r²SCAN predicts that the AgIn (11-20) surface (P-6m2) (9.7 Å film) has a work function of 4.00 eV.

r²SCAN predicts that the Ta2C (001) surface (Fd-3m) (8.8 Å film) has a work function of 4.05 eV.